WC gives the magnesium copper hafnium telluride MgCu2HfTe4 [I-42m, No. 121] (remark: doubtful) a mean electron mass of 0.54 electron masses.

MACE-MPA-0 (machine-learned potential) predicts that AgCuAlInTe4 [I-4, No. 82] has an energy of formation of -0.34 eV per atom.